{"formula": "HfZn3", "sg": "R-3m, #166", "xc": "r²SCAN", "width of hyperbolic range [eV]": 0.00, "mean interband ε2 from 800 to 2500 nm": 41}